First-principles data

r2SCAN-D4/SMD//B3LYP-D4 with no outer waters gives the aqueous conversion of [Fe(C3H11N2)(OH)(H2O)4]³⁺ (octahedral, sextet, ligand bound by 1 amine N, protonated at amine N) to [Fe(C3H11N2)(OH)(H2O)3]³⁺ (trigonal bipyramidal, sextet, ligand bound by 1 amine N, protonated at amine N) (balanced by liquid water; ligand, in any protonation state: 1,3-diaminopropane) (remark: not checked against measurements) a ΔG° at 25 °C of 26.9 kJ mol⁻¹.
LAK on r2SCAN geometries gives a Ga atom (neighbours O at 1.81, 1.84, 1.86 and 1.87 Å; nearest metal Zn at 2.78 Å; 5.83 Å from the defect) at an O vacancy holding one H (charge 0; as H on metal; the missing O was bonded to 2 Ga and 1 Zn; nearest metals Zn at 1.9 Å, Ga at 2.0 Å, Ga at 2.5 Å, Ga at 2.7 Å and Ga at 3.2 Å) in gallium zinc oxide (amorphous, 2 Ga per 1 Zn) (remark: a learned potential made the glass; this form is never the stable one in HSE06) a Ns↑ − Ns↓ in the atom's PAW sphere of 0.003 electrons, a p-electron spin moment of the atom within its PAW sphere of 0.003 electrons and a local d spin magnetization in the PAW sphere of 0.001 electrons.